Computed values

Crystal  Symmetry  System  Functional  Average nearest-neighbor distance [angstrom]  Shortest Co–neighbor distance in the first coordination shell [angstrom]  First-shell Co bond distance (max.) [angstrom]
MgCo6Ge6 (magnesium cobalt germanide)  P6/mmm, no. 191  (10-10) in-plane biaxial strain of +1%, no out-of-plane cell relaxation  PBE  2.467  2.434  2.647